Computed values

Compound & Symmetry & System & measured & Theory & Result \\
\hline
zinc-blende AlAs & F-43m & Ni substituting for Al, 1 in 16 & undoped AlAs (cubic, F-43m): band gap 2.16 eV (indirect) & r2SCAN & calculated widest band gap in the vicinity of the Fermi level 0.984 eV; calculated highest occupied to lowest unoccupied eigenvalue gap 0.207 eV \\
MoRh & P4/mmm, No. 123 & (110) slab, 11.5 Å thick layer & - & PBEsol & electron work function 4.58 eV \\
Mg$_{4}$MnSTe$_{4}$ & I-4, No. 82 & (100) slab, 4.9 Å thick layer & - & HISS & EA 3.92 eV \\
Mn2Cr3AlSe8 & R-3m & - & - & vdW-DF-cx & calculated widest band gap in the vicinity of the Fermi level 0.371 eV; calculated highest occupied to lowest unoccupied eigenvalue gap 0.371 eV \\